Relaxed structures from a DFT study of C on Si's site near the interface of SiO2 on the polar faces of 4H-SiC (model 3)

They can include metastable forms and reference structures, such as a clean host or a free molecule. Learned potentials proposed many of the starting structures, and made any amorphous part.

A periodic cell (C92H8O62Si118, charge -2), relaxed in r2SCAN:
280
Lattice="11.0972 0 0 -0.4268 11.089 0 -0.2774 0.1456 26.3739" pbc="T T T"
C 4.125 4.499 0.585
C 3.277 7.487 0.572
C 0.038 0.056 0.726
C 8.032 0.792 0.652
C 5.03 1.527 0.676
C 1.959 2.189 0.73
C 10.129 3.014 0.705
C 7.136 3.765 0.66
C 1.154 5.224 0.718
C 6.313 6.712 0.739
C 5.513 9.647 0.655
C 9.298 5.969 0.773
C 0.335 8.176 0.771
C 8.511 8.989 0.805
C 2.417 10.413 0.815
Si 3.719 2.754 1.22
Si 2.865 5.741 1.246
Si 9.771 1.268 1.261
Si 6.737 2.029 1.3
Si 0.725 3.502 1.319
Si 8.851 4.244 1.309
Si 5.851 4.983 1.293
Si 8.03 7.206 1.328
Si 5.015 7.945 1.289
Si 4.191 10.886 1.267
Si -0.104 6.458 1.353
Si 2.032 8.663 1.359
Si 10.232 9.449 1.395
Si 7.174 10.189 1.359
Si 1.627 0.548 1.601
C 3.725 2.762 3.14
C 2.885 5.732 3.149
C 9.73 1.278 3.18
C 6.728 2.023 3.182
C 0.745 3.5 3.204
C 8.856 4.237 3.196
C 5.861 4.981 3.173
C -0.097 6.461 3.229
C 8.019 7.218 3.207
C 5.013 7.946 3.176
C 2.042 8.67 3.238
C 7.166 10.167 3.224
C 4.171 10.89 3.176
C 10.177 9.429 3.265
C 1.616 0.546 3.386
Si 6.301 0.301 3.839
Si 8.44 2.512 3.828
Si 5.437 3.258 3.807
Si 2.459 4 3.809
Si 10.567 4.738 3.848
Si 7.58 5.478 3.825
Si 4.587 6.218 3.814
Si 6.729 8.434 3.839
Si 3.745 9.172 3.847
Si 3.345 1.049 3.872
Si 0.313 1.794 3.895
Si 1.611 6.947 3.853
Si 9.727 7.699 3.868
Si 0.769 9.89 3.933
Si 8.881 10.655 3.867
C 6.303 0.296 5.728
C 3.332 1.042 5.75
C 8.439 2.514 5.722
C 5.443 3.258 5.701
C 2.464 4 5.699
C 10.577 4.74 5.738
C 7.586 5.478 5.712
C 4.592 6.219 5.696
C 1.614 6.953 5.731
C 6.73 8.431 5.722
C 3.744 9.174 5.738
C 0.322 1.786 5.767
C 9.722 7.698 5.75
C 0.762 9.906 5.797
C 8.871 10.651 5.755
Si 6.722 2.027 6.346
Si 5.868 4.992 6.337
Si 2.891 5.721 6.343
Si 1.615 0.556 6.404
Si 9.717 1.289 6.384
Si 3.736 2.775 6.358
Si 0.768 3.512 6.377
Si 8.868 4.247 6.354
Si -0.087 6.47 6.38
Si 8.012 7.201 6.365
Si 5.022 7.932 6.359
Si 2.039 8.667 6.398
Si 10.148 9.416 6.409
Si 7.158 10.149 6.369
Si 4.172 10.895 6.38
C 6.716 2.026 8.223
C 3.726 2.773 8.228
C 8.873 4.252 8.232
C 5.865 4.994 8.21
C 2.887 5.726 8.204
C 8.022 7.201 8.246
C 5.018 7.931 8.235
C 1.61 0.55 8.296
C 9.719 1.29 8.257
C 0.772 3.512 8.256
C -0.08 6.479 8.259
C 2.033 8.671 8.273
C 10.147 9.421 8.296
C 7.153 10.142 8.253
C 4.16 10.896 8.259
Si 7.147 3.765 8.837
Si 10.992 0.059 8.931
Si 8.004 0.79 8.86
Si 4.992 1.55 8.877
Si 2.043 2.285 8.922
Si 10.161 3.02 8.883
Si 4.143 4.5 8.863
Si 1.204 5.244 8.901
Si 9.319 5.98 8.885
Si 6.31 6.713 8.863
Si 3.308 7.426 8.898
Si 0.337 8.192 8.943
Si 8.444 8.916 8.919
Si 5.433 9.651 8.887
Si 2.459 10.386 8.923
C 7.992 0.783 10.727
C 7.123 3.781 10.698
C 6.324 6.717 10.742
C 10.981 0.066 10.836
C 4.963 1.579 10.76
C 2.043 2.281 10.834
C 10.179 3.036 10.762
C 3.99 4.644 10.762
C 1.402 5.305 10.808
C 9.368 5.982 10.768
C 3.261 7.23 10.803
C 8.451 8.906 10.827
C 5.406 9.63 10.77
C 2.456 10.357 10.817
C 0.342 8.207 10.864
C 2.896 5.724 11.028
Si 6.7 2.042 11.281
Si 8.877 4.265 11.321
Si 5.789 5.016 11.316
Si 1.61 0.542 11.447
Si 9.674 1.314 11.418
Si 8.036 7.152 11.437
Si 4.974 7.859 11.407
Si 7.136 10.134 11.38
Si 4.149 10.9 11.401
Si 3.72 2.866 11.502
Si 0.813 3.575 11.452
Si 0.006 6.465 11.484
Si 2.071 8.605 11.516
Si 10.151 9.432 11.512
C 6.703 2.007 13.088
C 8.896 4.269 13.146
C 5.808 4.991 13.129
C 7.127 10.121 13.249
C 1.596 0.578 13.329
C 9.606 1.311 13.33
C 0.73 3.531 13.343
C 5.006 7.864 13.283
C 4.172 10.888 13.289
C -0.056 6.492 13.396
C 8.009 7.113 13.361
C 3.764 2.797 13.496
C 2.074 8.687 13.463
C 10.14 9.46 13.47
Si 6.308 0.344 13.759
Si 0.233 1.799 13.843
Si 6.72 8.359 13.835
Si 3.34 1.036 13.938
Si 8.272 2.662 13.854
Si 5.621 3.306 13.889
Si 10.525 4.771 13.895
Si 7.497 5.268 13.878
Si 4.589 6.124 13.972
Si 9.706 7.676 14.007
Si 3.842 9.148 13.97
Si 8.77 10.674 13.979
C 2.859 5.678 14.058
Si 0.798 9.968 14.059
Si 2.391 3.956 14.21
Si 1.634 6.974 14.184
C 7.152 3.725 15.105
O 6.426 0.574 15.381
O 0.015 1.776 15.457
O 10.27 4.847 15.545
O 5.245 6.033 15.52
H 9.66 7.656 15.489
O 6.734 8.373 15.469
O 3.371 0.827 15.573
O 4.218 9.142 15.618
O 8.453 10.727 15.622
O 0.972 10.212 15.712
O 1.993 3.46 15.803
O 1.406 7.387 15.813
H 7.158 3.736 16.191
Si 7.104 11.145 16.434
Si 5.567 8.802 16.501
Si 2.35 0.111 16.598
Si 0.907 2.519 16.572
Si 10.563 4.831 17.126
Si 4.807 6.139 17.05
Si 1.82 6.76 17.232
O 3.234 6.013 17.269
O 6.297 10.019 17.3
O 1.573 1.304 17.402
O 7.897 1.25 17.454
O -0.136 3.313 17.537
O 0.734 5.662 17.628
O 5.281 7.614 17.566
O 2.708 10.477 17.811
O 5.48 4.941 17.896
O 9.373 5.518 18.008
O 1.83 7.764 18.516
Si 7.588 1.688 18.95
O 7.016 3.196 19.036
Si 5.702 4.117 19.248
Si 9.623 6.25 19.444
Si 2.569 10.504 19.417
O 10.486 7.639 19.467
O 4.45 3.164 19.644
O 6.524 0.689 19.684
O 8.979 1.625 19.785
Si 0.896 8.191 19.762
O 3.83 9.606 19.926
O 1.152 9.804 19.862
O 8.155 6.626 19.998
O 3.058 0.915 20.059
O 10.402 5.15 20.368
O 5.967 5.178 20.444
O 5.874 7.846 20.523
Si 3.834 2.156 20.761
Si 6.768 6.533 20.808
Si 4.771 8.915 21.038
O 1.31 7.62 21.235
Si 6.272 0.587 21.292
Si 9.037 1.688 21.389
O 5.013 1.518 21.677
O 5.586 10.141 21.744
O 2.911 3.024 21.762
Si 10.349 4.48 21.832
O 9.395 3.18 21.86
O 10.12 0.655 21.987
O 7.594 1.219 21.986
O 3.801 8.112 22.044
O 2.779 5.685 22.09
Si 2.456 7.262 22.317
O 0.689 4.115 22.449
O 7.134 6.42 22.386
Si 2.292 4.236 22.626
O 9.661 5.56 22.797
O 8.747 9.633 23.243
Si 8.273 6.006 23.443
Si 9.502 11.058 23.432
O 2.015 7.585 23.877
O -0.124 11.026 24.095
O 2.712 4.182 24.204
O 8.689 7.286 24.318
O 9.028 0.835 24.444
Si 8.065 8.746 24.416
O 7.771 4.914 24.491
O 6.459 8.618 24.502
O 7.146 2.432 24.645
O 5.284 4.132 24.588
O 5.965 11.103 24.644
O 4.088 6.404 24.736
O 3.97 9.107 24.666
Si 3.924 4.823 25.102
Si 3.18 7.729 25.054
Si 7.593 0.994 25.18
Si 6.76 3.877 25.189
Si 5.392 9.674 25.181
Si 0.822 0.395 25.55
O 1.362 1.97 25.678
O 8.538 9.456 25.777
O 1.747 10.552 25.761
H 4.762 1.654 25.952
H 9.884 3.181 25.981
H 0.82 5.365 25.993
H 6.054 6.855 26.018
H 0.056 8.335 26.048
H 9.057 6.127 26.06

A periodic cell (C92H8O62Si118, charge -1, net moment 1 μB), relaxed in r2SCAN:
280
Lattice="11.0972 0 0 -0.4268 11.089 0 -0.2774 0.1456 26.3739" pbc="T T T"
C 4.124 4.498 0.59
C 3.276 7.487 0.577
C 0.038 0.056 0.731
C 8.032 0.791 0.657
C 5.03 1.528 0.681
C 1.959 2.187 0.734
C 10.129 3.014 0.711
C 7.135 3.766 0.663
C 1.154 5.224 0.725
C 6.313 6.712 0.743
C 5.511 9.648 0.661
C 9.297 5.969 0.777
C 0.333 8.176 0.774
C 8.511 8.988 0.807
C 2.416 10.413 0.823
Si 3.717 2.753 1.22
Si 9.772 1.266 1.263
Si 6.738 2.029 1.298
Si 0.725 3.5 1.319
Si 8.849 4.244 1.309
Si 5.851 4.984 1.291
Si 2.866 5.741 1.251
Si 8.03 7.207 1.329
Si 5.015 7.945 1.288
Si 4.19 10.887 1.268
Si -0.105 6.459 1.353
Si 2.029 8.662 1.359
Si 10.23 9.449 1.395
Si 7.175 10.188 1.359
Si 1.625 0.547 1.604
C 3.723 2.761 3.145
C 9.729 1.278 3.186
C 6.728 2.023 3.185
C 0.745 3.5 3.21
C 8.855 4.238 3.2
C 5.861 4.982 3.176
C 2.885 5.732 3.157
C -0.098 6.461 3.232
C 8.017 7.219 3.212
C 5.011 7.945 3.18
C 2.04 8.67 3.242
C 7.166 10.167 3.228
C 4.17 10.89 3.182
C 10.177 9.429 3.269
C 1.614 0.546 3.392
Si 6.301 0.3 3.841
Si 8.439 2.511 3.829
Si 5.437 3.258 3.807
Si 2.458 4 3.809
Si 10.566 4.738 3.849
Si 7.578 5.478 3.826
Si 4.586 6.218 3.813
Si 6.726 8.435 3.838
Si 3.743 9.171 3.849
Si 3.344 1.049 3.874
Si 0.311 1.794 3.896
Si 1.609 6.947 3.853
Si 9.726 7.698 3.869
Si 0.767 9.889 3.935
Si 8.88 10.655 3.866
C 6.301 0.296 5.731
C 8.437 2.514 5.725
C 5.442 3.258 5.703
C 2.462 3.998 5.705
C 10.573 4.74 5.741
C 7.581 5.477 5.718
C 4.591 6.22 5.701
C 1.61 6.955 5.736
C 6.726 8.43 5.728
C 3.741 9.176 5.741
C 3.329 1.045 5.756
C 0.321 1.788 5.774
C 9.721 7.697 5.756
C 0.761 9.904 5.804
C 8.87 10.65 5.757
Si 6.722 2.026 6.347
Si 5.866 4.988 6.336
Si 2.889 5.722 6.338
Si 1.613 0.554 6.405
Si 9.714 1.288 6.384
Si 3.739 2.775 6.358
Si 0.761 3.515 6.377
Si 8.865 4.245 6.355
Si -0.092 6.467 6.38
Si 8.011 7.201 6.365
Si 5.018 7.937 6.359
Si 2.041 8.67 6.399
Si 10.145 9.416 6.41
Si 7.156 10.15 6.37
Si 4.171 10.896 6.382
C 6.716 2.024 8.224
C 3.729 2.774 8.233
C 8.872 4.25 8.233
C 5.862 4.99 8.215
C 2.885 5.726 8.2
C 8.019 7.201 8.247
C 5.015 7.933 8.24
C 1.608 0.552 8.296
C 9.718 1.287 8.258
C 0.767 3.514 8.261
C -0.083 6.476 8.264
C 2.035 8.672 8.28
C 10.147 9.419 8.297
C 7.154 10.142 8.254
C 4.16 10.895 8.261
Si 7.149 3.761 8.836
Si 10.989 0.058 8.933
Si 8.004 0.788 8.861
Si 4.995 1.547 8.877
Si 2.041 2.284 8.925
Si 10.155 3.016 8.882
Si 4.14 4.502 8.857
Si 1.204 5.245 8.892
Si 9.312 5.979 8.885
Si 6.31 6.712 8.866
Si 3.307 7.423 8.889
Si 0.334 8.193 8.947
Si 8.443 8.916 8.921
Si 5.436 9.654 8.887
Si 2.459 10.391 8.923
C 7.991 0.781 10.727
C 7.122 3.778 10.697
C 6.328 6.716 10.741
C 10.979 0.065 10.837
C 4.964 1.578 10.76
C 2.041 2.276 10.832
C 10.176 3.033 10.76
C 3.996 4.635 10.758
C 1.391 5.301 10.804
C 9.366 5.98 10.767
C 3.26 7.235 10.801
C 8.45 8.906 10.828
C 5.405 9.629 10.769
C 2.456 10.356 10.816
C 0.336 8.21 10.863
C 2.893 5.72 11.039
Si 6.702 2.038 11.283
Si 8.874 4.262 11.322
Si 5.8 5.018 11.314
Si 1.607 0.538 11.449
Si 9.671 1.311 11.422
Si 0.808 3.562 11.447
Si 8.038 7.153 11.441
Si 4.985 7.859 11.405
Si 7.137 10.133 11.383
Si 4.151 10.9 11.402
Si 3.713 2.855 11.499
Si -0.002 6.473 11.482
Si 2.059 8.61 11.514
Si 10.146 9.435 11.517
C 6.703 2.005 13.088
C 8.895 4.266 13.144
C 5.811 4.986 13.122
C 7.127 10.12 13.25
C 1.596 0.579 13.327
C 9.604 1.309 13.331
C 0.724 3.532 13.332
C 5.006 7.867 13.275
C 4.173 10.888 13.287
C -0.06 6.489 13.388
C 8.008 7.112 13.361
C 3.767 2.797 13.484
C 2.076 8.69 13.451
C 10.141 9.459 13.473
Si 6.309 0.342 13.764
Si 0.231 1.799 13.842
Si 6.72 8.36 13.837
Si 3.342 1.035 13.937
Si 8.272 2.661 13.856
Si 5.623 3.304 13.889
Si 10.52 4.769 13.897
Si 7.499 5.266 13.878
C 2.857 5.677 13.972
Si 4.593 6.124 13.958
Si 9.705 7.675 14.01
Si 3.842 9.15 13.97
Si 8.769 10.672 13.985
Si 0.8 9.971 14.062
Si 2.388 3.953 14.188
Si 1.635 6.975 14.163
C 7.15 3.726 15.104
O 6.429 0.574 15.382
O 0.022 1.787 15.453
O 10.263 4.847 15.54
O 5.221 6.022 15.507
H 9.668 7.649 15.49
O 6.726 8.361 15.467
O 3.378 0.834 15.567
O 4.216 9.139 15.612
O 8.45 10.721 15.623
O 0.985 10.214 15.709
O 1.997 3.477 15.78
O 1.43 7.374 15.788
H 7.154 3.736 16.19
Si 7.104 11.142 16.441
Si 5.561 8.796 16.503
Si 2.361 0.119 16.6
Si 0.917 2.533 16.566
Si 4.799 6.126 17.047
Si 10.554 4.837 17.126
Si 1.821 6.761 17.224
O 3.224 5.995 17.251
O 6.292 10.012 17.297
O 1.588 1.32 17.391
O 7.901 1.244 17.457
O -0.125 3.322 17.53
O 0.72 5.68 17.612
O 5.269 7.603 17.557
O 2.718 10.486 17.81
O 5.478 4.929 17.883
O 9.365 5.517 18.009
O 1.837 7.771 18.499
Si 7.591 1.688 18.954
O 7.019 3.196 19.028
Si 5.705 4.115 19.244
Si 9.625 6.254 19.445
Si 2.577 10.508 19.419
O 10.496 7.639 19.456
O 4.453 3.167 19.645
O 6.528 0.689 19.687
O 8.984 1.628 19.786
Si 0.903 8.193 19.753
O 3.835 9.606 19.926
O 1.158 9.805 19.853
O 8.162 6.638 20.002
O 3.063 0.918 20.059
O 5.974 5.185 20.43
O 10.405 5.152 20.366
O 5.877 7.851 20.521
Si 3.839 2.159 20.764
Si 6.772 6.538 20.806
Si 4.776 8.919 21.041
O 1.323 7.618 21.223
Si 6.277 0.589 21.296
Si 9.041 1.692 21.391
O 5.019 1.522 21.679
O 5.588 10.144 21.75
O 2.914 3.025 21.765
Si 10.352 4.483 21.831
O 9.398 3.184 21.861
O 10.125 0.659 21.992
O 7.599 1.22 21.989
O 3.807 8.115 22.049
O 2.787 5.686 22.095
Si 2.462 7.263 22.312
O 0.691 4.121 22.45
O 7.133 6.419 22.386
Si 2.293 4.237 22.626
O 9.662 5.564 22.796
O 8.746 9.636 23.246
Si 8.273 6.007 23.441
Si 9.504 11.059 23.432
O 2.016 7.585 23.875
O -0.123 11.022 24.1
O 2.709 4.183 24.208
O 8.686 7.285 24.323
Si 8.065 8.745 24.416
O 9.035 0.833 24.454
O 7.773 4.918 24.495
O 6.458 8.619 24.512
O 5.284 4.13 24.595
O 7.15 2.433 24.651
O 4.088 6.405 24.747
O 3.967 9.109 24.675
O 5.965 11.105 24.652
Si 3.922 4.822 25.1
Si 3.177 7.73 25.051
Si 7.597 0.994 25.18
Si 6.763 3.879 25.188
Si 5.391 9.676 25.182
Si 0.823 0.394 25.551
O 1.363 1.969 25.686
O 8.54 9.454 25.781
O 1.749 10.552 25.77
H 4.762 1.655 25.956
H 9.882 3.182 25.987
H 0.822 5.364 26
H 6.054 6.856 26.022
H 9.056 6.127 26.064
H 0.053 8.335 26.051

A periodic cell (C92H8O62Si118), relaxed in r2SCAN:
280
Lattice="11.0972 0 0 -0.4268 11.089 0 -0.2774 0.1456 26.3739" pbc="T T T"
C 4.117 4.499 0.605
C 3.265 7.488 0.583
C 0.031 0.055 0.749
C 8.026 0.79 0.672
C 5.023 1.528 0.699
C 10.122 3.014 0.729
C 7.13 3.767 0.676
C 1.147 5.223 0.743
C 5.501 9.648 0.675
C 1.952 2.186 0.753
C 9.29 5.97 0.79
C 6.306 6.712 0.759
C 0.326 8.175 0.792
C 8.503 8.983 0.82
C 2.408 10.413 0.841
Si 3.71 2.755 1.234
Si 9.765 1.265 1.276
Si 6.731 2.03 1.309
Si 0.719 3.5 1.336
Si 8.842 4.245 1.321
Si 5.844 4.984 1.304
Si 2.859 5.742 1.262
Si 8.022 7.206 1.346
Si 5.004 7.944 1.297
Si 4.182 10.887 1.283
Si -0.112 6.458 1.366
Si 2.022 8.66 1.373
Si 10.222 9.448 1.408
Si 7.167 10.185 1.368
Si 1.618 0.546 1.622
C 9.725 1.277 3.203
C 6.722 2.023 3.2
C 3.717 2.762 3.165
C 0.741 3.499 3.23
C 8.849 4.238 3.217
C 5.854 4.981 3.194
C 2.879 5.732 3.176
C 8.011 7.217 3.233
C 5.003 7.943 3.196
C 7.16 10.163 3.242
C 4.163 10.889 3.201
C -0.104 6.46 3.251
C 2.034 8.667 3.261
C 10.172 9.426 3.287
C 1.609 0.544 3.413
Si 6.296 0.299 3.85
Si 8.434 2.51 3.839
Si 5.431 3.257 3.821
Si 2.453 4.001 3.827
Si 7.57 5.475 3.841
Si 4.579 6.217 3.829
Si 3.339 1.05 3.889
Si 0.306 1.795 3.911
Si 10.56 4.737 3.864
Si 1.604 6.946 3.87
Si 9.721 7.696 3.884
Si 6.717 8.432 3.852
Si 3.738 9.169 3.863
Si 0.763 9.886 3.949
Si 8.874 10.653 3.876
C 6.298 0.294 5.744
C 8.433 2.512 5.739
C 5.438 3.257 5.724
C 2.458 4 5.731
C 7.571 5.474 5.741
C 4.584 6.217 5.727
C 6.716 8.426 5.75
C 3.326 1.049 5.779
C 0.318 1.79 5.794
C 10.568 4.739 5.76
C 1.607 6.951 5.762
C 9.719 7.692 5.777
C 3.737 9.173 5.762
C 0.76 9.899 5.825
C 8.866 10.646 5.77
Si 1.609 0.553 6.412
Si 9.71 1.285 6.391
Si 6.72 2.022 6.354
Si 3.738 2.78 6.379
Si 0.756 3.518 6.396
Si 8.858 4.243 6.363
Si 5.857 4.984 6.359
Si 2.884 5.721 6.364
Si -0.094 6.462 6.399
Si 8.005 7.199 6.376
Si 5.007 7.933 6.381
Si 2.041 8.665 6.42
Si 10.141 9.414 6.419
Si 7.152 10.148 6.378
Si 4.169 10.896 6.389
C 6.717 2.019 8.236
C 8.865 4.247 8.245
C 2.881 5.724 8.241
C 1.604 0.55 8.306
C 9.714 1.281 8.268
C 3.73 2.784 8.267
C 0.764 3.521 8.292
C 5.849 4.986 8.251
C -0.08 6.468 8.296
C 8.016 7.2 8.261
C 5.001 7.926 8.276
C 2.039 8.663 8.316
C 10.144 9.418 8.311
C 7.152 10.139 8.268
C 4.16 10.894 8.271
Si 7.144 3.754 8.842
Si 10.987 0.057 8.94
Si 8.004 0.783 8.873
Si 4.999 1.544 8.878
Si 2.039 2.279 8.928
Si 10.146 3.008 8.882
Si 4.124 4.515 8.915
Si 1.216 5.249 8.939
Si 9.308 5.975 8.889
Si 6.31 6.711 8.879
Si 3.297 7.402 8.947
Si 8.442 8.914 8.929
Si 5.436 9.653 8.892
Si 2.458 10.394 8.923
Si 0.328 8.194 8.957
C 7.995 0.772 10.748
C 7.125 3.764 10.704
C 4.978 1.566 10.76
C 2.041 2.274 10.832
C 10.158 3.016 10.759
C 4.003 4.622 10.841
C 9.355 5.974 10.774
C 6.331 6.716 10.755
C 8.453 8.904 10.843
C 5.414 9.632 10.775
C 2.459 10.374 10.815
C 10.979 0.065 10.851
C 1.366 5.293 10.87
C 3.253 7.245 10.885
C 0.33 8.211 10.875
Si 6.71 2.028 11.297
Si 8.867 4.251 11.314
Si 5.826 5.01 11.316
Si 1.606 0.544 11.448
Si 9.671 1.301 11.442
Si 0.777 3.541 11.414
C 2.867 5.702 11.431
Si 8.043 7.154 11.445
Si 4.997 7.875 11.399
Si 7.141 10.127 11.399
Si 4.16 10.899 11.395
Si 3.732 2.826 11.473
Si -0.031 6.473 11.477
Si 2.051 8.649 11.498
Si 10.147 9.438 11.528
C 6.71 1.998 13.108
C 8.894 4.254 13.131
C 5.858 4.992 13.127
C 2.867 5.693 13.182
C 1.607 0.594 13.33
C 0.704 3.523 13.282
C 5.024 7.881 13.266
C 7.134 10.106 13.274
C 4.188 10.889 13.274
C 9.613 1.304 13.376
C 3.791 2.792 13.435
C -0.057 6.485 13.396
C 8.035 7.111 13.369
C 2.077 8.732 13.421
C 10.156 9.464 13.492
Si 6.318 0.332 13.784
Si 4.596 6.133 13.797
Si 6.736 8.342 13.848
Si 3.363 1.036 13.911
Si 0.244 1.807 13.853
Si 8.277 2.659 13.873
Si 5.642 3.309 13.895
Si 10.503 4.755 13.881
Si 7.534 5.27 13.886
Si 2.395 3.945 13.966
Si 1.681 6.984 13.958
Si 9.722 7.685 14.027
Si 3.849 9.164 13.958
Si 8.774 10.658 14.011
Si 0.811 10.001 14.076
C 7.154 3.738 15.117
O 6.44 0.537 15.403
O 4.67 5.88 15.424
O 3.448 0.864 15.533
O 0.127 1.923 15.468
O 10.15 4.779 15.504
H 9.708 7.648 15.51
O 6.681 8.203 15.472
O 2.089 3.715 15.62
O 1.938 7.126 15.59
O 4.217 9.155 15.589
O 8.448 10.65 15.646
O 1.033 10.265 15.724
H 7.159 3.73 16.202
Si 1.083 2.72 16.499
Si 5.52 8.707 16.486
Si 7.095 11.065 16.465
Si 2.423 0.202 16.593
Si 4.623 5.984 17.032
Si 10.501 4.914 17.074
Si 1.868 6.765 17.171
O 1.765 1.512 17.32
O 0.477 6.049 17.337
O 6.282 9.902 17.282
O 7.904 1.157 17.48
O 0.123 3.531 17.517
O 3.107 5.804 17.533
O 5.141 7.471 17.458
O 5.461 4.808 17.738
O 2.744 10.561 17.811
O 9.319 5.451 18.049
O 1.845 7.869 18.359
Si 7.593 1.655 18.962
O 7.023 3.166 18.975
Si 5.71 4.091 19.166
Si 9.645 6.256 19.45
O 10.537 7.629 19.412
Si 2.598 10.532 19.424
O 4.464 3.169 19.635
O 6.522 0.677 19.702
Si 0.94 8.209 19.679
O 8.987 1.614 19.787
O 1.173 9.822 19.814
O 3.847 9.61 19.916
O 8.204 6.679 20.026
O 3.072 0.931 20.078
O 5.985 5.235 20.272
O 10.451 5.167 20.36
O 5.907 7.883 20.496
Si 3.849 2.178 20.772
Si 6.781 6.55 20.768
Si 4.795 8.931 21.038
O 1.408 7.609 21.124
Si 6.279 0.601 21.316
Si 9.052 1.692 21.394
O 5.029 1.548 21.69
O 2.916 3.04 21.764
O 9.417 3.189 21.834
Si 10.363 4.493 21.826
O 5.584 10.158 21.765
O 10.125 0.659 22.007
O 7.605 1.236 21.994
O 3.846 8.108 22.044
O 2.805 5.684 22.094
Si 2.49 7.266 22.281
O 7.088 6.352 22.352
O 0.694 4.14 22.466
Si 2.298 4.246 22.635
O 9.639 5.57 22.766
O 8.732 9.64 23.259
Si 8.244 5.991 23.417
Si 9.497 11.059 23.448
O 2.022 7.599 23.837
O -0.131 11.019 24.118
O 2.707 4.185 24.217
O 8.646 7.276 24.291
Si 8.049 8.741 24.421
O 9.027 0.834 24.471
O 7.773 4.904 24.49
O 6.442 8.621 24.523
O 5.28 4.14 24.609
O 7.136 2.43 24.666
O 3.952 9.118 24.683
O 5.956 11.107 24.666
O 4.074 6.409 24.758
Si 3.162 7.736 25.042
Si 3.916 4.826 25.112
Si 7.589 0.994 25.193
Si 6.758 3.88 25.197
Si 5.377 9.679 25.192
Si 0.817 0.393 25.567
O 1.357 1.968 25.706
O 8.54 9.428 25.793
O 1.741 10.55 25.79
H 4.753 1.655 25.973
H 9.878 3.183 26.005
H 0.814 5.361 26.018
H 6.05 6.857 26.038
H 9.044 6.132 26.075
H 0.046 8.334 26.068
